NiPdCu<sub>4</sub>Zn<sub>6</sub> [I4/mmm, No. 139] by GGA-PBEsol (remark: doubtful: the cell and its end members may not have kept one structure) => energy of mixing from NiCu2Zn3 and PdCu2Zn3 in the P4/mmm structure 12.02 meV/atom